Crystal, Symmetry, System, Functional, Remark, Electron affinity [eV]
SnSiS2Se2, Pm, "sheet, 2 layers", PBE+D3(BJ), doubtful, 5.40